Calculations on a gallium-on-beryllium substitution (Ga_Be) in BeGeAs2 (space group R3m) (1 out of 7) with r²SCAN+D3(BJ) (remark: doubtful: it includes the strain energy of another functional's geometry) yield a substitution energy E_sub of 0.1 eV.

Calculations on a zinc-on-gallium substitution (Zn_Ga) (site 2 of 4) in ordered In0.2Ga0.8N (space group R3m) (1 out of 12) with PBE yield an a of 3.286 angstrom, a unit-cell parameter c of 40.52 angstrom, a doped-site bond distance d_avg, averaged over the 4 nearest neighbours of 2.057 angstrom and a volumetric strain based on volume per atom of 0.231 %.

With PBEsol, we obtain for an iron-on-titanium substitution (Fe_Ti) (site 1 of 2) in BaSrTi2O6 (space group Cm) (1 out of 6) a substitution energy E_sub of 6.4 eV.

With r2SCAN, we obtain for the (11-20) surface of CrMo3C2N2 (space group P-6m2) (4.2 Å film) (remark: doubtful) a density of electronic states g(E) within roughly 0.2 eV on either side of the Fermi level of 0.638 states/eV per atom.

With SevenNet-l3i5 (machine-learned potential), we obtain for the (110) surface of B2 ScRu (space group Pm-3m) (9.1 Å film) a surface energy γ of 1.5 J m-2.

With PBE+D3(BJ), we obtain for TaSnSe4 (space group P2/m) a mean atomic volume of 24 Å³ per atom.

With PBE+D3, we obtain for the hcp Cu(0001) surface (4.1 Å thick layer) a density of electronic states g(E) within roughly 0.2 eV on either side of the Fermi level of 0.301 states/eV per atom.

With PBE, we obtain for the (001) surface of Na3AsS4 (space group P-421c) (10.8 Å film) a valence band maximum below the vacuum level of 6.0 eV.